DFT results

| compound | space group | case | functional | remark | E_f [eV] |
|---|---|---|---|---|---|
| PdO2F2 | P-1, No. 2 | V(O) (q = 0) center (site 1 of 2), 30-atom supercell, elemental reference states | rMS-RPBEl | doubtful: it includes the strain energy of another functional's geometry | 0.3 |
| Ga4Al3P4As3 | Imm2, No. 44 | V(P) (q = 0) center (site 1 of 4), 28-atom supercell, elemental reference states | HSE06 | doubtful: it includes the strain energy of another functional's geometry | 4.5 |
| Cd7S2Te5 | R3m, No. 160 | V(Cd) (q = 0) center (site 1 of 7), 42-atom supercell, elemental reference states | r2SCAN | - | 3.0 |
| Ag9In4 | P-43m, No. 215 | V(Ag) (q = 0) center (site 5 of 6), Ag-rich environment, 52 atoms per supercell | SOGGA | doubtful | 0.7 |
| Ba5Sr4Ca4 | P-1, No. 2 | Ba(i) (q = 0) center, 26-atom supercell, elemental reference states | PET-OMat-S (machine-learned potential) | doubtful: the cells may differ in a second way, such as a distortion that only some of them made, so their differences needn't come from the stated change | 0.9 |
| CuMnZrS4 | Imma, No. 74 | Cu(Zr) (q = 0) center, 28-atom supercell, elemental reference states | r2SCAN | - | 5.4 |
| ZrNbMo | Imma, No. 74 | Mo(Zr) (q = 0) center, 36-atom supercell, elemental reference states | PET-OMat-S (machine-learned potential) | - | 1.1 |
| GaSb | P4_2/mnm, No. 136 | V(Sb) (q = 0) center, Ga-rich environment, 32 atoms per supercell | HSE06 | doubtful: it includes the strain energy of another functional's geometry | 2.8 |
| IrPTe | P213 | neutral Ir vacancy, 24-atom cell, from the pure elements | MACE-MPA-0 (machine-learned potential) | - | 2.9 |
| ordered Hf0.75Zr0.25O2 | Pm, No. 6 | V(Zr) (q = 0) center, 48-atom supercell, elemental reference states | r2SCAN+D3(BJ) | doubtful: it includes the strain energy of another functional's geometry | 16.3 |
| TiN3Cl3 | P-1 | neutral Ti vacancy, 28-atom cell, from the pure elements | r2SCAN+rVV10 | - | 10.5 |
| In2GaAl3Sb6 | P1, No. 1 | V(Sb) (q = 0) center (site 3 of 3), 36-atom supercell, elemental reference states | BEEF-vdW | doubtful: it includes the strain energy of another functional's geometry | 2.2 |
| Y6VO12 | R-3 | neutral O vacancy (next to 1 V), 38-atom cell, from the pure elements | r2SCAN | - | -0.9 |
| Cd7SnS2Se6 | P1, No. 1 | Se(S) (q = 0) center (next to 6 Cd), 32-atom supercell, elemental reference states | r2SCAN | - | 0.1 |
| MnBiS2Cl | Pnma, No. 62 | Bi(Mn) (q = 0) center, 40-atom supercell, elemental reference states | r2SCAN | not the ground state | 2.9 |
| ThSi2 | P6/mmm, No. 191 | V(Si) (q = 0) center, Si-rich environment, 24 atoms per supercell | HSE06 | doubtful: it includes the strain energy of another functional's geometry | 0.1 |
| InGa6As6Sb | Cm, No. 8 | V(Ga) (q = 0) center (site 3 of 6), 42-atom supercell, elemental reference states | LDA | doubtful: it includes the strain energy of another functional's geometry | 3.4 |
| Ag3GaBi3S8 | R-3m, No. 166 | Ag(i) (q = 0) center, 30-atom supercell, elemental reference states | r2SCAN-L | doubtful: it includes the strain energy of another functional's geometry | -0.5 |
| Mg2AgGa8 | P4/mmm, No. 123 | V(Ga) (q = 0) center (site 2 of 3), 33-atom supercell, elemental reference states | r2SCAN+SOC | doubtful: it includes the strain energy of another functional's geometry | 0.4 |
| BaAu4In6 | P-6m2, No. 187 | V(Au) (q = 0) center (8-fold site), 33-atom supercell, elemental reference states | PET-OMAD-S (machine-learned potential) | - | 1.1 |
| HfSn2PtS8 | P3m1, No. 156 | Sn(S) (q = 0) center (site 7 of 8), 36-atom supercell, elemental reference states | vdW-DF | doubtful: it includes the strain energy of another functional's geometry | 1.6 |
| Sr5Cu3 | Fmmm, No. 69 | V(Cu) (q = 0) center (8-fold site), Cu-rich environment, 32 atoms per supercell | PBEsol | doubtful: it relaxed to a cell whose proportions differ from the given one's by over 8% | 0.2 |
| Mg3Sc4Cu | P4/mmm, No. 123 | Mg(Sc) (q = 0) center (13-fold site), 32-atom supercell, elemental reference states | r2SCAN | - | 0.2 |
| La2Rh4AlGe3 | P-4m2 | neutral Ge vacancy (4-fold site), 30-atom cell, from the pure elements | rev-vdW-DF2 | doubtful: it includes the strain energy of another functional's geometry | 1.1 |
| Y8As4PSe3 | R-3m, No. 166 | As(Se) (q = 0) center, 32-atom supercell, elemental reference states | PET-MAD-S 1.6 (machine-learned potential) | - | 0.5 |
| Sr4SbP2 | I-42d, No. 122 | P(Sb) (q = 0) center, 28-atom supercell, elemental reference states | PBEsol | - | -0.2 |
| LaSnBi2 | P4/mmm | neutral Bi-on-Sn antisite, 32-atom cell, from the pure elements | r2SCAN+SOC | - | -0.1 |
| SnBiSbTe4 | - | V(Sn) (q = 0) center (site 2 of 2) in a sheet, 28-atom supercell, elemental reference states | r2SCAN | doubtful | 1.3 |
| ordered AlP0.125As0.625Sb0.25 | Cm, No. 8 | V(Al) (q = 0) center (site 4 of 8), 32-atom supercell, elemental reference states | LDA | doubtful: it includes the strain energy of another functional's geometry | 3.4 |
| Y2RhPd | P4/mmm, No. 123 | V(Y) (q = 0) center, 32-atom supercell, elemental reference states | PET-OMAD-S (machine-learned potential) | - | 2.6 |
| LiLa2RuO6 | P2_1/c, No. 14 | O(i) (q = 0) center, 40-atom supercell, elemental reference states | r2SCAN+rVV10 | not the ground state | 1.7 |
| Hf4TaNb3N8 | Pm | neutral Ta-on-Nb antisite (site 3 of 3), 32-atom cell, from the pure elements | MACE-MPA-0 (machine-learned potential) | - | 0.1 |